transition-state theory on r²SCAN+rVV10 gives the reaction [C2H5O]* + HfCl4 → Cl* + [C2H5O]HfCl3 at a full inhibitor layer of ethanol (bound by EtOH → C2H5O* + ½ H2; 5.4 per nm²), less one molecule per cell, on clean Co(0001) (1.47 nm² cell, gas at 10 Pa) (remark: not checked against measurements; from a constrained structure, not a true saddle; other bonds change too; the reference layer relaxed to a lower form; the top may be a constrained point on the way into the layer; with estimated vibrations) a log10 of the site-normalised net rate (s⁻¹) at 150 °C, parallel reactions not considered of 0.3, a log10 of the site-normalised net rate (s⁻¹) at 250 °C, parallel reactions not considered of 0.4 and a log10 of the site-normalised net rate (s⁻¹) at 350 °C, parallel reactions not considered of 0.5.
transition-state theory on r²SCAN+rVV10 predicts that the reaction O-H* + Hf(NMe2)4 → O-Hf(NMe2)3* + HNMe2 (Hf(NMe2)4 = tetrakis(dimethylamido)hafnium) at a full inhibitor layer of butanal (bound by butanal + H* → C4H9O*; 3.0 per nm²), less one molecule per cell, on hydroxylated monoclinic ZrO2(-111) facet bearing 4.5 bridging OH groups per square nanometer (1.33 nm² cell, gas at 10 Pa) (remark: not checked against measurements; an unconfirmed saddle; the separated products may be too high; with estimated vibrations) has a log10 of the site-normalised net rate (s⁻¹) at 150 °C, parallel reactions not considered of 4.1, a log10 of the site-normalised net rate (s⁻¹) at 250 °C, parallel reactions not considered of 4.1 and a log10 of the site-normalised net rate (s⁻¹) at 350 °C, parallel reactions not considered of 3.9.
transition-state theory on HSE06-D3(BJ)//r²SCAN+rVV10 gives the reaction Ru(tmm)(CO)3 → Ru(tmm)(CO)2* + CO (Ru(tmm)(CO)3 = tricarbonyl(trimethylenemethane)ruthenium) at a full inhibitor layer of acetylacetone (enol) (bound by Hacac + OH* → C5H7O2* + H2O; 2.8 per nm²) on w-CoO(0001) with a bridging OH density of 5.7 × 10¹⁴ cm⁻² (Co native oxide model) (1.40 nm² cell, gas at 10 Pa) (remark: not checked against measurements; a higher saddle may lie on the way; with estimated vibrations) a log10 of the site-normalised net rate (s⁻¹) at 150 °C, parallel reactions not considered of -28.7, a log10 of the site-normalised net rate (s⁻¹) at 250 °C, parallel reactions not considered of -23.3 and a log10 of the site-normalised net rate (s⁻¹) at 350 °C, parallel reactions not considered of -19.7.
transition-state theory on r²SCAN+rVV10 predicts that the reaction [C2H5S]* + MoCl5 → Cl* + [C2H5S]MoCl4 at a full inhibitor layer of ethanethiol (bound by EtSH → C2H5S* + ½ H2; 6.1 per nm²) on clean W(110) (1.48 nm² cell, gas at 10 Pa) (remark: not checked against measurements; each molecule is taken to wait as the bound ion; the adsorbed precursor is ionized, so this holds only at about one per cell; with estimated vibrations) has a log10 of the site-normalised net rate (s⁻¹) at 250 °C, parallel reactions not considered of -9.9, a log10 of the site-normalised net rate (s⁻¹) at 400 °C, parallel reactions not considered of -3.6 and a log10 of the site-normalised net rate (s⁻¹) at 550 °C, parallel reactions not considered of -1.4.
transition-state theory on rev-vdW-DF2//r²SCAN+rVV10 gives the reaction APTES → C9H22NO3Si* + H* (by N-H scission, with the H going to the surface's N; APTES = (3-aminopropyl)triethoxysilane) on bare TiN(100) (1.16 nm² cell, gas at 10 Pa) (remark: this method missed its lab check on sticking probabilities; crowded by its periodic images; the product can fall back, so it assumes a further step that takes 1 s; the product is barely a minimum; with estimated vibrations) a log10 of the site-normalised net rate (s⁻¹) at 150 °C, parallel reactions not considered of -14.1, a log10 of the site-normalised net rate (s⁻¹) at 250 °C, parallel reactions not considered of -10.9, a log10 of the site-normalised net rate (s⁻¹) at 350 °C, parallel reactions not considered of -8.8 and a log10 of the site-normalised net rate (s⁻¹) at 450 °C, parallel reactions not considered of -8.8.
transition-state theory on r²SCAN+rVV10 predicts that the reaction IMe → C5H7N2* + H* (by C-H scission; IMe = 1,3-dimethylimidazol-2-ylidene) on clean Mo(110) (1.12 nm² cell, gas at 10 Pa) (remark: this method missed its lab check on sticking probabilities; assumes that the H is carried off) has a log10 of the site-normalised net rate (s⁻¹) at 150 °C, parallel reactions not considered of 3.1, a log10 of the site-normalised net rate (s⁻¹) at 250 °C, parallel reactions not considered of 4.3, a log10 of the site-normalised net rate (s⁻¹) at 350 °C, parallel reactions not considered of 4.3 and a log10 of the site-normalised net rate (s⁻¹) at 450 °C, parallel reactions not considered of 4.3.
transition-state theory on optB88-vdW//r²SCAN+rVV10 gives the reaction [C6H5S]* + HfCp(NMe2)3 → NMe2* + [C6H5S]Hf(C5H5)(NMe2)2 (HfCp(NMe2)3 = (cyclopentadienyl)tris(dimethylamido)hafnium) at a full inhibitor layer of benzenethiol (bound by PhSH + OH* → C6H5S* + H2O; 4.2 per nm²) on OH-terminated amorphous HfO2 (6.7 OH nm⁻²) (1.19 nm² cell, gas at 10 Pa) (remark: not checked against measurements; a higher saddle may lie on the way; from a constrained structure, not a true saddle; one patch of a glass that a learned potential made; with estimated vibrations) a log10 of the site-normalised net rate (s⁻¹) at 150 °C, parallel reactions not considered of -37.7, a log10 of the site-normalised net rate (s⁻¹) at 250 °C, parallel reactions not considered of -31.9 and a log10 of the site-normalised net rate (s⁻¹) at 350 °C, parallel reactions not considered of -27.9.
transition-state theory on r²SCAN+rVV10 gives the reaction C3H9OSi* + H2O → C3H10OSi + OH* at a full inhibitor layer of (dimethylamino)trimethylsilane (bound by SiMe3(NMe2) + H* → SiC3H9* + C2H7N; 2.7 per nm²) on model native oxide of Mo: a-MoO3, 4.1 OH nm⁻² (1.46 nm² cell, gas at 10 Pa) (remark: this method missed its lab check on layers' densities and losses; a higher saddle may lie on the way; one patch of a glass that a learned potential made; the loss may only thin the layer) a log10 of the site-normalised net rate (s⁻¹) at 150 °C, parallel reactions not considered of -1.2, a log10 of the site-normalised net rate (s⁻¹) at 250 °C, parallel reactions not considered of -0.6, a log10 of the site-normalised net rate (s⁻¹) at 350 °C, parallel reactions not considered of -0.4 and a log10 of the site-normalised net rate (s⁻¹) at 450 °C, parallel reactions not considered of -0.2.
transition-state theory on rev-vdW-DF2//r²SCAN+rVV10 predicts that the reaction O-[C5H15N2Si]* + HfCl4 → O-HfCl3* + [C5H15N2Si]Cl at a full inhibitor layer of tris(dimethylamino)(methyl)silane (bound by SiMe(NMe2)3 + H* → SiC5H15N2* + C2H7N; 1.4 per nm²), less one molecule per cell, on OH-terminated amorphous SiO2 (4.1 OH nm⁻²) (1.45 nm² cell, gas at 10 Pa) (remark: not checked against measurements; one patch of a glass that a learned potential made; the slab has a lower form; with estimated vibrations) has a log10 of the site-normalised net rate (s⁻¹) at 150 °C, parallel reactions not considered of -8.3, a log10 of the site-normalised net rate (s⁻¹) at 250 °C, parallel reactions not considered of -6.5 and a log10 of the site-normalised net rate (s⁻¹) at 350 °C, parallel reactions not considered of -5.6.
transition-state theory on HSE06-D3(BJ)//r²SCAN+rVV10 predicts that the reaction O-[C5H13O2Si]* + Hf(NMe2)4 → O-Hf(NMe2)3* + [C5H13O2Si]NMe2 (Hf(NMe2)4 = tetrakis(dimethylamido)hafnium) at a full inhibitor layer of trimethoxy(propyl)silane (bound by Si(nPr)(OMe)3 + H* → SiC5H13O2* + CH4O; 2.0 per nm²), less one molecule per cell, on amorphous WO3 with 4.1 OH per nm² (a model of tungsten's native oxide) (1.46 nm² cell, gas at 10 Pa) (remark: not checked against measurements; from a constrained structure, not a true saddle; one patch of a glass that a learned potential made; the separated products may be too high; with estimated vibrations) has a log10 of the site-normalised net rate (s⁻¹) at 150 °C, parallel reactions not considered of -14.5, a log10 of the site-normalised net rate (s⁻¹) at 250 °C, parallel reactions not considered of -12.8 and a log10 of the site-normalised net rate (s⁻¹) at 350 °C, parallel reactions not considered of -11.6.
transition-state theory on ωB97M-V//r²SCAN+rVV10 predicts that the reaction N-H* + Ru(EtCp)2 → N-Ru(EtCp)* + EtCpH (Ru(EtCp)2 = bis(ethylcyclopentadienyl)ruthenium) at a full inhibitor layer of trichloro(propyl)silane (bound by Si(nPr)Cl3 + H* → SiC3H7Cl2* + HCl; 2.6 per nm²) on NH2/NH-terminated amorphous Si3N4 (4.3 NH2/nm², 4.3 NH/nm²) (1.16 nm² cell, gas at 10 Pa) (remark: not checked against measurements; a higher saddle may lie on the way; its edge-sharing tetrahedra may be unusually reactive; one patch of a glass that a learned potential made; the slab has a lower form; with estimated vibrations) has a log10 of the site-normalised net rate (s⁻¹) at 150 °C, parallel reactions not considered of -44.9, a log10 of the site-normalised net rate (s⁻¹) at 250 °C, parallel reactions not considered of -36.6 and a log10 of the site-normalised net rate (s⁻¹) at 350 °C, parallel reactions not considered of -30.9.
transition-state theory on rev-vdW-DF2//r²SCAN+rVV10 predicts that the reaction HfCp(NMe2)3 → Hf(C5H5)(NMe2)2* + NMe2* (HfCp(NMe2)3 = (cyclopentadienyl)tris(dimethylamido)hafnium) at a full inhibitor layer of methanesulfonic acid (bound by MeSO3H → CH3SO3* + ½ H2; 5.7 per nm²) on clean Ru(0001) (1.57 nm² cell, gas at 10 Pa) (remark: not checked against measurements; a structure isn't fully relaxed; an inhibitor lifts off the surface, over an unknown barrier; from a constrained structure, not a true saddle; includes a rearrangement of the surface; its electronic state is in doubt; the final products' energy is unknown; the inhibitors move aside, over an unknown barrier; with estimated vibrations) has a log10 of the site-normalised net rate (s⁻¹) at 150 °C, parallel reactions not considered of -50.5, a log10 of the site-normalised net rate (s⁻¹) at 250 °C, parallel reactions not considered of -42.2 and a log10 of the site-normalised net rate (s⁻¹) at 350 °C, parallel reactions not considered of -36.5.
transition-state theory on r²SCAN+rVV10 gives the reaction Si-H* + MoO2Cl2 → Si-Cl* + MoHO2Cl at a full inhibitor layer of butylphosphonic acid (bound by BuPO3H2 + H* → PC4H10O3* + H2; 5.1 per nm²) on Si(100)-(2×1), with one H on each dimer atom (1.18 nm² cell, gas at 10 Pa) (remark: not checked against measurements; a higher saddle may lie on the way; from a constrained structure, not a true saddle; the true top may be higher; with estimated vibrations) a log10 of the site-normalised net rate (s⁻¹) at 250 °C, parallel reactions not considered of -21.4, a log10 of the site-normalised net rate (s⁻¹) at 400 °C, parallel reactions not considered of -16.7 and a log10 of the site-normalised net rate (s⁻¹) at 550 °C, parallel reactions not considered of -13.7.
transition-state theory on r²SCAN+rVV10 predicts that the reaction MoO2Cl2 → MoO2Cl2* (between the inhibitors) at a full inhibitor layer of pyridine (bound by pyridine → C5H4N* + H*; 3.8 per nm²) on clean C54-TiSi2(001) surface (1.57 nm² cell, gas at 10 Pa) (remark: not checked against measurements; a lower path may exist; from a constrained structure, not a true saddle; the adsorbed precursor is ionized, so this holds only at about one per cell; the product can fall back, so it assumes a further step that takes 1 s; the slab has a lower form; the top may be a constrained point on the way into the layer; with estimated vibrations) has a log10 of the site-normalised net rate (s⁻¹) at 250 °C, parallel reactions not considered of 4.2, a log10 of the site-normalised net rate (s⁻¹) at 400 °C, parallel reactions not considered of 1.6 and a log10 of the site-normalised net rate (s⁻¹) at 550 °C, parallel reactions not considered of -1.2.